According to r2SCAN+U, SrCaCr(PO4)2 [P-1] has a conduction-band density-of-states effective mass of 16 m_e, an effective density of states for electrons at T = 300 K of 1.6e+21 cm^-3, an energy separation to the next conduction band of the same spin of 0.56 eV, a hole eff. mass of 36 m_e, a valence-band density-of-states effective mass of 17 m_e and a hole effective density of states (Nv) at 300 K of 1.8e+21 cm^-3.